DFT results

Task: estimate the r2SCAN result for CaBiAsO<sub>6</sub> (space group P312).
Answer: volume 13.2 Å³ per atom